First-principles data

PBEsol predicts that Sn substituting for Pd (Sn_Pd) in Pd2In3 (space group P-3m1) (16.7% Sn doping) has a density of electronic states g(E) within roughly 0.4 eV on either side of the Fermi level of 0.361 states/eV per atom.
HSEsol predicts that a neutral Ti vacancy (V_Ti) (site 1 of 2) in Ti3Ta3Si4 (space group C2) (30 atoms/cell) has a density of electronic states g(E) within roughly 0.4 eV on either side of the Fermi level of 0.346 states/eV per atom.
vdW-DF-C09 gives La2Cu3Pd3Ni4 (space group Cmmm) a density of electronic states g(E) within roughly 0.4 eV on either side of the Fermi level of 0.817 states/eV per atom.
LDA predicts that Co substituting for Ni (Co_Ni) (6-fold site) in Ni2AgAl3 (space group P3m1) (1-in-8 replacement) has a density of electronic states g(E) within roughly 0.4 eV on either side of the Fermi level of 0.539 states/eV per atom.
HSE06 gives Fe substituting for Hf (Fe_Hf) (6-fold site) in Hf3Si2 (space group P4/mbm) (1-in-18 replacement) a density of electronic states g(E) within roughly 0.4 eV on either side of the Fermi level of 0.448 states/eV per atom, a spin polarization near the Fermi level of -1.10 %, a total spin moment per cell of 2.266 μ_B and a largest atomic spin magnetic moment of 3.308 μ_B.
OFR2 gives Sn substituting for Ru (Sn_Ru) (site 2 of 2) in 9R-BaRuO3 (space group R-3m) (1-in-6 replacement) (remark: doubtful: the average over energy may be far from the value at the Fermi level itself, and can even change the other way) a density of electronic states g(E) within roughly 0.4 eV on either side of the Fermi level of 0.583 states/eV per atom.
HSE06 predicts that a neutral Pt vacancy (V_Pt) in HfPtGa6 (space group R-3m) (32 atoms/cell) has a density of electronic states g(E) within roughly 0.4 eV on either side of the Fermi level of 0.294 states/eV per atom.
HSE06 predicts that ordered FeGa0.5Al0.5 (space group Fm-3m) (remark: doubtful: the cells may be in different spin or electronic states, so their differences needn't come from the stated change) has a density of electronic states g(E) within roughly 0.4 eV on either side of the Fermi level of 0.667 states/eV per atom, a spin polarization near the Fermi level of -77.78 % and a largest atomic spin magnetic moment of 2.675 μ_B.
HSEsol gives a neutral N vacancy (V_N) in Ti4N (space group Pm-3m) (35 atoms/cell) a density of electronic states g(E) within roughly 0.4 eV on either side of the Fermi level of 0.711 states/eV per atom.
LDA predicts that Fe substituting for Cu (Fe_Cu) (site 1 of 6) in Co2NiCu3 (space group P3m1) (16.7% Fe doping) has a density of electronic states g(E) within roughly 0.4 eV on either side of the Fermi level of 1.046 states/eV per atom and a largest atomic spin magnetic moment of 2.056 μ_B.
GFN1-xTB (tight binding) predicts that Co substituting for Nb in NbS (space group P-3m1) (1 in 18) has a density of electronic states g(E) within roughly 0.4 eV on either side of the Fermi level of 1.527 states/eV per atom.
HSE06 predicts that IrRh2Ni2Al5 (space group R3m) has a density of electronic states g(E) within roughly 0.4 eV on either side of the Fermi level of 0.296 states/eV per atom.
vdW-DF-cx predicts that a neutral Si-on-Mg antisite in BaMg2AgSi (space group I4mm) (25-atom cell) has a density of electronic states g(E) within roughly 0.4 eV on either side of the Fermi level of 0.423 states/eV per atom.
HSE12s gives RhPdO2 (space group R-3m) a density of electronic states g(E) within roughly 0.4 eV on either side of the Fermi level of 0.094 states/eV per atom.
r2SCAN predicts that neutral Sc on the Se site (Sc_Se) (5-fold site) in MgY3Sc3Se8 (space group R-3m) (30 atoms/cell) has a density of electronic states g(E) within roughly 0.4 eV on either side of the Fermi level of 0.461 states/eV per atom.
HSE06 predicts that a neutral Au vacancy (V_Au) (site 3 of 3) in Ba3Au4 (space group R-3) (28 atoms/cell) has a density of electronic states g(E) within roughly 0.4 eV on either side of the Fermi level of 0.508 states/eV per atom.
rev-vdW-DF2 gives Si substituting for Bi (site 2 of 3) in La2RhBi4 (space group P-4m2) (1 in 16) a density of electronic states g(E) within roughly 0.4 eV on either side of the Fermi level of 0.728 states/eV per atom.
HSE06 predicts that a neutral Zr-on-Hf antisite in HfZrTi2Si8 (space group Pmm2) (48-atom cell) has a density of electronic states g(E) within roughly 0.4 eV on either side of the Fermi level of 0.215 states/eV per atom.
r2SCAN predicts that a neutral Mg vacancy (V_Mg) in MgZrCu4 (space group F-43m) (24 atoms/cell) has a density of electronic states g(E) within roughly 0.4 eV on either side of the Fermi level of 0.525 states/eV per atom.
SG4 gives MoPd6Zn (space group P4/mmm) a density of electronic states g(E) within roughly 0.4 eV on either side of the Fermi level of 0.649 states/eV per atom.
HSE06 predicts that a neutral In vacancy (V_In) (site 2 of 4) in In4N3P (space group P3m1) (32 atoms/cell) has a density of electronic states g(E) within roughly 0.4 eV on either side of the Fermi level of 0.207 states/eV per atom.
SG4 gives neutral Ru on the Nb site (Ru_Nb) in Nb2RuIr9 (space group P4/mmm) (48 atoms/cell) a density of electronic states g(E) within roughly 0.4 eV on either side of the Fermi level of 0.783 states/eV per atom.
PBEsol predicts that a neutral Y-on-Sr antisite in SrLaY2Co (space group P4/mmm) (30-atom cell) has a density of electronic states g(E) within roughly 0.4 eV on either side of the Fermi level of 1.262 states/eV per atom.
PBEsol predicts that a neutral Y vacancy (V_Y) in Y2HfP3 (space group P-3m1) (24 atoms/cell) has a density of electronic states g(E) within roughly 0.4 eV on either side of the Fermi level of 0.254 states/eV per atom.